First-principles data

Formula & Space group & Case & Functional & Remark & Result \\
\hline
acetylacetonate release Rh(C2H4)(acac)* → Rh(C2H4)* + acac* on rhodium (211) & - & acac: acetylacetonate & harmonic transition-state theory on RPBE//rev-vdW-DF2 & - & log10 of the forward rate constant in s⁻¹ (200 °C) 11.5; log10 of the forward rate constant in s⁻¹ (300 °C) 11.8; log10 of the forward rate constant in s⁻¹ (400 °C) 12.1; log10 of the backward rate constant in s⁻¹ (300 °C, per site at unit coverages) 4.2 \\
amorphous In-Ga-Zn oxide (In:Ga:Zn = 4:2:3) & - & O atom (neighbours Ga at 1.92 Å (which has 4 O), Zn at 1.96 Å (3 O), Zn at 2.00 Å (4 O), Zn at 2.13 Å (4 O); 2.62 Å from the defect) at an O vacancy holding one H (charge +1; as H on metal; the missing O was bonded to 2 In and 2 Zn; nearest metals In at 2.0 Å, Zn at 2.2 Å, In at 2.3 Å, Zn at 2.6 Å and In at 3.4 Å) & LAK on r²SCAN geometries & such values missed their lab check; a learned potential made the glass & quadrupole coupling C_Q of ¹⁷O 1.66 MHz; field-gradient asymmetry η 0.66 \\
an extra Be atom in amorphous WN & - & relaxed from the largest voids, mean over sites & r2SCAN & this method missed its lab check; a learned potential made the glass; the glass settled further at some sites; single hops understate the barrier to diffusion & barrier of the easiest single hop 0.91 eV; solution energy at the easiest hop's saddle (against bulk Be) 0.12 eV \\
SiH2(OH)-Ge(SiH3)3 cluster model of SiGe at the second transition state of silicon–germanium bond scission by HF2⁻ in aqueous medium & - & 3 further explicit waters, etchant at 1 mol/L, associative path; at this point: Si-Ge breaks & ωB97M-V/SMD//B3LYP-D4 & the vibrations don't confirm a saddle & Si-Ge Wiberg bond order (bond to the leaving group) 0.06; intrinsic atomic orbital charge on the central Si 1.43 e; intrinsic atomic orbital charge on the leaving Ge -0.61 e \\
6-atom W cluster on clean beta-phase Si3N4(0001) & - & lowest flat-lying form & r²SCAN+rVV10 & the surface is metastable, as it has a lower form; the flat form isn't level & shortest W-W distance within the cluster 2.35 Å; shortest distance to a surface N atom 1.88 Å; net Bader charge on the cluster 3.34 e; net Hirshfeld spin moment on the cluster 0.0 μB; adhesion energy against the free cluster frozen in this shape (positive if bound) 20.25 eV \\
interstitial H at the asymmetric 70° grain boundary (10 -6 -4 1)/(8 -6 -2 -9) in hcp Ru & - & site ranked 14 of 112 from the most stable by a learned potential, 0.99 solute atoms per nm² & PBEsol + Landauer transport & the same calculation in r2SCAN missed its lab check on pure metals' clean boundaries & specific resistance added to the clean boundary's 0.009 fΩ m²; specific resistance 0.771 fΩ m²; mean electron reflection probability (incident from the (10 -6 -4 1) grain) 51.9 %; mean electron reflection probability (incident from the (8 -6 -2 -9) grain) 57.7 %; Landauer conductance per area 0.7102 ×10¹⁵ S/m² \\
Ga2O3 & C2/m, monoclinic & β-gallia-type structure, axes b < c < a, β = 104°, in biaxial tension in (100), equal strains in the plane, free along its normal & r2SCAN & - & volume change (at 0.8% biaxial strain) 0.6 %; volume change (at 2% biaxial strain) 1.6 %; volume change (at 4% biaxial strain) 3.1 %; volume change (at 6% biaxial strain) 4.6 % \\
surface dissociation step SiCl2I2* + * → SiClI2* + Cl* on Ni/Si-terminated NiSi(111) & - & - & RPBE//rev-vdW-DF2 & a lower path, on which other bonds change too, may exist; only an estimate, as no saddle converged; the reactant is unbound in this method, so this means little & activation barrier from the adsorbed reactant 0.73 eV \\
NH3-induced Al–O bond scission in Al(OH)2(H2O)-OSi(OH)3 (a cluster representing aluminum silicate) in water & - & 3 further explicit waters, etchant at 1 mol/L, a path on which the metal first binds the new group & r²SCAN-D4/SMD//B3LYP-D4 & this method missed its lab check; the metal has fewer neighbors than in many solids, so may react far more easily than its film; the metal may hold too few waters; ωB97M-V's barriers on metals are below measured ones; forms with a further bridge, which can be much lower, were left out & Gibbs energy barrier at 25 °C (largest rise from the reactants or any minimum reached first) 51.6 kJ/mol; log10 of the Eyring rate per bond in s⁻¹ (25 °C, 1 mol/L of etchant) 3.7 \\
Si/Sn co-doped tetragonal ZrO2 (P42/nmc) with 6.25% Si and 6.25% Sn on the cation sites & - & stress-free, one quasi-random Zr28Si2Sn2O64 cell & r²SCAN+rVV10 & the tetragonal cell is distorted, and is tetragonal only on average & mean Bader charge of Si 3.31 e; mean Bader charge of Zr 2.70 e; mean Bader charge of Sn 2.61 e; mean Bader charge of O -1.36 e \\
Si0.5Ge0.5(100), with OH on each dimer's Si and H on its Ge, on alternate sides of the row & - & recoil ejection of OH from the surface, kick along the outward normal to the group OH as a whole, which has 1 O-Si bond to the surface and whose O lies 0.57 Å below the highest atom, 1.22 nm² cell at 0 K, one trajectory after a recoil of 5.792 eV & r²SCAN molecular dynamics & - & kinetic energy of the OH along the normal (at 6.97 fs) 4.23 eV; kinetic energy of the OH along the normal (at 15.38 fs) 2.49 eV; kinetic energy of the OH along the normal (at 25.88 fs) 1.38 eV; kinetic energy of the OH along the normal (at 40.88 fs) 0.78 eV; kinetic energy of the OH along the normal (at 58.88 fs) 0.50 eV \\
GaInZnO4 & R3m, rhombohedral & Er-for-In substitution & DD-RSH-CAM & - & distance from the Er atom to its nearest neighbour, O (charge +2) 2.14 Å; displacement of the Er atom from the lattice site (charge +2) 0.38 Å; distance from the Er atom to its nearest neighbour, O (charge +1) 2.25 Å; displacement of the Er atom from the lattice site (charge +1) 0.13 Å; distance from the Er atom to its nearest neighbour, O (charge 0) 2.25 Å; displacement of the Er atom from the lattice site (charge 0) 0.15 Å \\
amorphous GeSe with one added Cu atom & - & charge 0, mean over cells' lowest sites & DD-PBE0 on r²SCAN geometries & not checked against measurements; a learned potential made the glass; charge or spin leaves the guest in some cells & solution energy (against a free Cu atom) -3.11 eV \\
antiparallel bilayer SnS2 halfway between the AbC AcB and AbC BaC stackings & - & under a vertical pressure of 8 GPa, sites lettered from the bottom, anions in capitals & r²SCAN+rVV10 & not checked against measurements & energy (enthalpy) relative to AbC AcB stacking 84.48 meV per unit cell; interlayer spacing between the facing atomic planes 2.525 Å \\
cyclic fragment cyclo[CH2CH2CH2CH2CH2CH2] adsorbed on Si-terminated WSi2(112) in its tetragonal form & - & - & detailed balance with unit sticking on rev-vdW-DF2 & this method missed its lab check on binding energies & log10 of the desorption rate constant in s⁻¹ (200 °C) 10.9; log10 of the desorption rate constant in s⁻¹ (300 °C) 11.6; log10 of the desorption rate constant in s⁻¹ (400 °C) 12.0 \\
the gas-phase dissociation TaF3Cl → TaF3 + Cl & - & - & r²SCAN-D4//ωB97X-D3(BJ) & not checked against measurements & bond dissociation energy at 0 K 4.43 eV \\
NH3* + Br* → NH2* + HBr* over Mo(110) at an Br precoverage of 3.6 per nm² & - & 1.12 nm² cell & rev-vdW-DF2 & - & N-H distance in the transition state (breaking bond) 2.31 Å; H-Br distance in the transition state (forming bond) 1.49 Å; magnitude of the transition state's imaginary frequency (rigid slab) 73 cm-1; net Bader charge on the adsorbate in the transition state -0.54 e; zero-point correction to the forward barrier -0.17 eV \\
Ga5CoY & P4/mmm, tetragonal & r2SCAN structure & r2SCAN & - & mean Fermi velocity 7.76 ×10⁵ m/s \\
wurtzite AlN with 8.33% Mg and 8.33% Si on the cation sublattice & - & (0001) film at +3% biaxial strain, one quasi-random Al40Mg4Si4N48 cell & r2SCAN & the same calculation in r2SCAN+rVV10 missed its lab check & electromechanical coupling kt² 15.1 % \\
Si(111) with an on-top H monolayer (one per top Si) in which F replaces H at an areal density of 0.9 nm⁻² & - & recoil ejection of F from the surface, kick along the outward normal to the F atom, which has 1 F-Si bond to the surface and is outermost, 1.15 nm² cell at 0 K, one trajectory after a recoil of 6.639 eV & r²SCAN molecular dynamics & - & gain in potential energy (at 6.88 fs) 1.62 eV; gain in potential energy (at 15.17 fs) 3.27 eV; gain in potential energy (at 24.17 fs) 4.31 eV; gain in potential energy (at 36.17 fs) 5.06 eV; gain in potential energy (at 51.17 fs) 5.44 eV \\
rutile GeO2 & P42/mnm & Si on Ge's site, neutral & PBEsol & - & on-site force constant of Si (softest direction) 16.4 eV/Å²; on-site force constant of Si (intermediate direction) 23.1 eV/Å²; on-site force constant of Si (stiffest direction) 31.6 eV/Å² \\
gaseous FeF(CO)2 & - & name: dicarbonylfluoroiron & r²SCAN-D4//ωB97X-D3(BJ) & not checked against measurements & anion vertical detachment energy 2.65 eV \\
reaction TiCl4* + SiH3* → TiCl3* + SiH3Cl* on Si-terminated TiSi(210) (axes b < c < a) & - & - & r²SCAN+rVV10//rev-vdW-DF2 & this method puts whole depositions too far uphill & reaction energy (each species adsorbed separately) 0.08 eV \\
the gas-phase ion-pair formation e⁻ + WCl2(OH) → WCl(OH)⁺ + Cl⁻ + e⁻ & - & - & r²SCAN-D4//ωB97X-D3(BJ) & not checked against measurements & thermochemical threshold energy at 0 K 8.24 eV \\
monoclinic ZrO2 & P21/c & Al on Zr's site next to a vacancy of O, charge -1, on the O site with 4 Zr at 2.15 to 2.27 Å & r2SCAN & the vacancy's electrons may be shared out unevenly & Bader charge of O (one atom 3.5 Å from the defect's centre) -1.37 e; Bader charge of Zr (one atom 3.5 Å from the defect's centre) 2.65 e \\
a-SiO2/a-InGaZnO4 stack & - & Ga atom (bonded to 4 O at 1.81 to 1.88 Å; 0.7 Å into the amorphous InGaZnO4 from the interface) in a stack & HSE06 & one small model of the interface & intrinsic-atomic-orbital (IAO) charge of Ga (ground state) 1.12 e \\
gaseous GeCl2(OH2) & - & name: aquadichlorogermanium & PBE0-D3(BJ)//ωB97X-D3(BJ) & not checked against measurements & vertical ionization energy 9.77 eV; adiabatic ionization energy 9.02 eV; adiabatic electron affinity (the anion is in loosely held pieces) 1.39 eV; anion vertical detachment energy (the anion is in loosely held pieces) 2.10 eV \\
reaction HiPr-amd* → iPr-amd* + H* on Al-terminated θ-CuAl2(001) & - & HiPr-amd: N,N'-diisopropylacetamidine, iPr-amd: N,N'-diisopropylacetamidinate & rev-vdW-DF2 & not checked against measurements & reaction energy (each species adsorbed separately) -0.16 eV \\
the reaction MoO(OH)Br2* → MoOBr2* + OH* on Si-terminated hexagonal MoSi2(10-11) & - & - & RPBE//rev-vdW-DF2 & this method puts whole depositions too far uphill & reaction energy (each species adsorbed separately) -0.83 eV \\
an isolated pair of neutral Sr and Lu atoms & - & lowest electronic state found, head-on collision, by centre-of-mass energy & scalar-relativistic Hartree-Fock & not checked against measurements & distance of closest approach (at 1 eV) 2.639 Å; distance of closest approach (at 3 eV) 2.325 Å; distance of closest approach (at 10 eV) 1.906 Å; distance of closest approach (at 30 eV) 1.549 Å; distance of closest approach (at 100 eV) 1.203 Å; distance of closest approach (at 300 eV) 0.936 Å \\
Ir & Fm-3m, cubic & carbon atoms inserted at random interstitial positions, 12.0 per 100 lattice sites & r²SCAN on PBEsol geometries & - & density of states at the Fermi level 0.99 states/(eV atom) \\
Cu2O(100) with 5.6 bridging OH per nm² (a model of copper's native oxide), carrying the product of O-H* + Ru(PhEt)(Et-chd) → O-Ru(PhEt)(Et-chd·H)* & - & reaction Ru(PhEt)(Et-chd·H)* + H2 → Ru(Et-chd·H)(H2)* + PhEt, 1.43 nm² cell & HSE06-D3(BJ)//r²SCAN+rVV10 & not checked against measurements & reaction energy (from the separated reactants to the separated products) 0.78 eV \\